{"compound": "gaseous FeI(CO)3", "system": "name: tricarbonyliodoiron", "method": "G0W0@ωB97X-D3(BJ)//ωB97X-D3(BJ)", "remark": "not checked against measurements; a ground state's spin is unsure", "electron binding energy of occupied level 19, numbered downward from the highest with degenerate levels taken together [eV]": 19.6, "electron binding energy of occupied level 20, numbered downward from the highest with degenerate levels taken together [eV]": 19.8, "electron binding energy of occupied level 21, numbered downward from the highest with degenerate levels taken together [eV]": 20.4, "electron binding energy of occupied level 22, numbered downward from the highest with degenerate levels taken together [eV]": 35.7}
{"compound": "gaseous Sc(NEtMe)2(OH)", "system": "name: bis(ethylmethylamido)(hydroxo)scandium", "method": "G0W0@ωB97X-D3(BJ)//ωB97X-D3(BJ)", "remark": "not checked against measurements", "electron binding energy of occupied level 19, numbered downward from the highest with degenerate levels taken together [eV]": 23.6, "electron binding energy of occupied level 20, numbered downward from the highest with degenerate levels taken together [eV]": 26.7, "electron binding energy of occupied level 21, numbered downward from the highest with degenerate levels taken together [eV]": 29.1, "electron binding energy of occupied level 22, numbered downward from the highest with degenerate levels taken together [eV]": 37.8}
{"compound": "gaseous IrF5", "system": "name: iridium pentafluoride", "method": "G0W0@ωB97X-D3(BJ)//ωB97X-D3(BJ)", "remark": "not checked against measurements", "electron binding energy of occupied level 19, numbered downward from the highest with degenerate levels taken together [eV]": 36.3, "electron binding energy of occupied level 20, numbered downward from the highest with degenerate levels taken together [eV]": 37.0, "electron binding energy of occupied level 21, numbered downward from the highest with degenerate levels taken together [eV]": 38.0}
{"compound": "gaseous PdH(hfac)", "system": "name: (hexafluoroacetylacetonato)hydridopalladium", "method": "G0W0@ωB97X-D3(BJ)//ωB97X-D3(BJ)", "remark": "not checked against measurements", "electron binding energy of occupied level 19, numbered downward from the highest with degenerate levels taken together [eV]": 18.7, "electron binding energy of occupied level 20, numbered downward from the highest with degenerate levels taken together [eV]": 20.5, "electron binding energy of occupied level 21, numbered downward from the highest with degenerate levels taken together [eV]": 21.1, "electron binding energy of occupied level 22, numbered downward from the highest with degenerate levels taken together [eV]": 22.2, "electron binding energy of occupied level 23, numbered downward from the highest with degenerate levels taken together [eV]": 23.9, "electron binding energy of occupied level 24, numbered downward from the highest with degenerate levels taken together [eV]": 24.7}
{"compound": "gaseous SiCl3(Me-amd)", "system": "name: trichloro(N,N'-dimethylacetamidinato)silane", "method": "G0W0@ωB97X-D3(BJ)//ωB97X-D3(BJ)", "electron binding energy of occupied level 19, numbered downward from the highest with degenerate levels taken together [eV]": 19.1}
{"compound": "gaseous MoCl5(NHtBu)", "system": "name: (tert-butylamido)pentachloromolybdenum", "method": "G0W0@ωB97X-D3(BJ)//ωB97X-D3(BJ)", "remark": "not checked against measurements", "electron binding energy of occupied level 19, numbered downward from the highest with degenerate levels taken together [eV]": 16.7, "electron binding energy of occupied level 20, numbered downward from the highest with degenerate levels taken together [eV]": 17.1, "electron binding energy of occupied level 21, numbered downward from the highest with degenerate levels taken together [eV]": 19.4, "electron binding energy of occupied level 22, numbered downward from the highest with degenerate levels taken together [eV]": 23.2, "electron binding energy of occupied level 23, numbered downward from the highest with degenerate levels taken together [eV]": 24.2, "electron binding energy of occupied level 24, numbered downward from the highest with degenerate levels taken together [eV]": 24.4}
{"compound": "gaseous NiCp(OH)", "system": "name: (cyclopentadienyl)(hydroxo)nickel", "method": "G0W0@ωB97X-D3(BJ)//ωB97X-D3(BJ)", "remark": "not checked against measurements", "electron binding energy of occupied level 19, numbered downward from the highest with degenerate levels taken together [eV]": 17.9, "electron binding energy of occupied level 20, numbered downward from the highest with degenerate levels taken together [eV]": 18.4, "electron binding energy of occupied level 21, numbered downward from the highest with degenerate levels taken together [eV]": 22.9, "electron binding energy of occupied level 22, numbered downward from the highest with degenerate levels taken together [eV]": 27.5, "electron binding energy of occupied level 23, numbered downward from the highest with degenerate levels taken together [eV]": 29.0}
{"compound": "gaseous Mo(Me-amd)2", "system": "name: bis(N,N'-dimethylacetamidinato)molybdenum", "method": "G0W0@ωB97X-D3(BJ)//ωB97X-D3(BJ)", "remark": "not checked against measurements", "electron binding energy of occupied level 19, numbered downward from the highest with degenerate levels taken together [eV]": 14.4, "electron binding energy of occupied level 20, numbered downward from the highest with degenerate levels taken together [eV]": 15.3, "electron binding energy of occupied level 21, numbered downward from the highest with degenerate levels taken together [eV]": 15.7, "electron binding energy of occupied level 22, numbered downward from the highest with degenerate levels taken together [eV]": 15.9, "electron binding energy of occupied level 23, numbered downward from the highest with degenerate levels taken together [eV]": 16.9, "electron binding energy of occupied level 24, numbered downward from the highest with degenerate levels taken together [eV]": 20.8}
{"compound": "gaseous Rh(acac)(chd)", "system": "name: (acetylacetonato)(1,3-cyclohexadiene)rhodium", "method": "G0W0@ωB97X-D3(BJ)//ωB97X-D3(BJ)", "remark": "not checked against measurements", "electron binding energy of occupied level 19, numbered downward from the highest with degenerate levels taken together [eV]": 14.5, "electron binding energy of occupied level 20, numbered downward from the highest with degenerate levels taken together [eV]": 14.8, "electron binding energy of occupied level 21, numbered downward from the highest with degenerate levels taken together [eV]": 15.5, "electron binding energy of occupied level 22, numbered downward from the highest with degenerate levels taken together [eV]": 15.8, "electron binding energy of occupied level 23, numbered downward from the highest with degenerate levels taken together [eV]": 16.1, "electron binding energy of occupied level 24, numbered downward from the highest with degenerate levels taken together [eV]": 16.5}
{"compound": "gaseous SiMe(OMe)2", "system": "name: dimethoxo(methyl)silicon", "method": "G0W0@ωB97X-D3(BJ)//ωB97X-D3(BJ)", "remark": "not checked against measurements", "electron binding energy of occupied level 19, numbered downward from the highest with degenerate levels taken together [eV]": 31.0, "electron binding energy of occupied level 20, numbered downward from the highest with degenerate levels taken together [eV]": 31.5}
{"compound": "gaseous Mo(CO)(PF3)", "system": "name: carbonyl(trifluorophosphine)molybdenum", "method": "G0W0@ωB97X-D3(BJ)//ωB97X-D3(BJ)", "remark": "not checked against measurements; a ground state's spin is unsure", "electron binding energy of occupied level 19, numbered downward from the highest with degenerate levels taken together [eV]": 37.3, "electron binding energy of occupied level 20, numbered downward from the highest with degenerate levels taken together [eV]": 38.8}
{"compound": "gaseous MoO(acac)2", "system": "name: bis(acetylacetonato)oxomolybdenum", "method": "G0W0@ωB97X-D3(BJ)//ωB97X-D3(BJ)", "remark": "not checked against measurements", "electron binding energy of occupied level 19, numbered downward from the highest with degenerate levels taken together [eV]": 14.4, "electron binding energy of occupied level 20, numbered downward from the highest with degenerate levels taken together [eV]": 14.8, "electron binding energy of occupied level 21, numbered downward from the highest with degenerate levels taken together [eV]": 15.1, "electron binding energy of occupied level 22, numbered downward from the highest with degenerate levels taken together [eV]": 15.4, "electron binding energy of occupied level 23, numbered downward from the highest with degenerate levels taken together [eV]": 16.3, "electron binding energy of occupied level 24, numbered downward from the highest with degenerate levels taken together [eV]": 16.6}
{"compound": "gaseous VCl3(OEt)", "system": "name: trichloro(ethoxo)vanadium", "method": "G0W0@ωB97X-D3(BJ)//ωB97X-D3(BJ)", "remark": "not checked against measurements", "electron binding energy of occupied level 19, numbered downward from the highest with degenerate levels taken together [eV]": 17.1, "electron binding energy of occupied level 20, numbered downward from the highest with degenerate levels taken together [eV]": 17.1, "electron binding energy of occupied level 21, numbered downward from the highest with degenerate levels taken together [eV]": 21.2, "electron binding energy of occupied level 22, numbered downward from the highest with degenerate levels taken together [eV]": 24.8, "electron binding energy of occupied level 23, numbered downward from the highest with degenerate levels taken together [eV]": 24.8, "electron binding energy of occupied level 24, numbered downward from the highest with degenerate levels taken together [eV]": 31.4}
{"compound": "gaseous IrO2I2", "system": "name: diiododioxoiridium", "method": "G0W0@ωB97X-D3(BJ)//ωB97X-D3(BJ)", "remark": "not checked against measurements", "electron binding energy of occupied level 19, numbered downward from the highest with degenerate levels taken together [eV]": 16.1, "electron binding energy of occupied level 20, numbered downward from the highest with degenerate levels taken together [eV]": 21.7, "electron binding energy of occupied level 21, numbered downward from the highest with degenerate levels taken together [eV]": 22.2, "electron binding energy of occupied level 22, numbered downward from the highest with degenerate levels taken together [eV]": 28.8, "electron binding energy of occupied level 23, numbered downward from the highest with degenerate levels taken together [eV]": 29.5, "electron binding energy of occupied level 24, numbered downward from the highest with degenerate levels taken together [eV]": 30.3}
{"compound": "gaseous Pt(MeCp)Me2(NH2)", "system": "name: amidodimethyl(methylcyclopentadienyl)platinum", "method": "G0W0@ωB97X-D3(BJ)//ωB97X-D3(BJ)", "remark": "not checked against measurements", "electron binding energy of occupied level 19, numbered downward from the highest with degenerate levels taken together [eV]": 18.4, "electron binding energy of occupied level 20, numbered downward from the highest with degenerate levels taken together [eV]": 21.4, "electron binding energy of occupied level 21, numbered downward from the highest with degenerate levels taken together [eV]": 21.7, "electron binding energy of occupied level 22, numbered downward from the highest with degenerate levels taken together [eV]": 22.7, "electron binding energy of occupied level 23, numbered downward from the highest with degenerate levels taken together [eV]": 24.0, "electron binding energy of occupied level 24, numbered downward from the highest with degenerate levels taken together [eV]": 25.0}
{"compound": "gaseous WCl4(OiPr)2", "system": "name: tetrachlorodiisopropoxotungsten", "method": "G0W0@ωB97X-D3(BJ)//ωB97X-D3(BJ)", "remark": "not checked against measurements", "electron binding energy of occupied level 19, numbered downward from the highest with degenerate levels taken together [eV]": 14.4, "electron binding energy of occupied level 20, numbered downward from the highest with degenerate levels taken together [eV]": 14.7, "electron binding energy of occupied level 21, numbered downward from the highest with degenerate levels taken together [eV]": 15.3, "electron binding energy of occupied level 22, numbered downward from the highest with degenerate levels taken together [eV]": 15.8, "electron binding energy of occupied level 23, numbered downward from the highest with degenerate levels taken together [eV]": 15.9, "electron binding energy of occupied level 24, numbered downward from the highest with degenerate levels taken together [eV]": 16.0}
{"compound": "gaseous YCl2(OtBu)", "system": "name: (tert-butoxo)dichloroyttrium", "method": "G0W0@ωB97X-D3(BJ)//ωB97X-D3(BJ)", "remark": "not checked against measurements", "electron binding energy of occupied level 19, numbered downward from the highest with degenerate levels taken together [eV]": 33.8}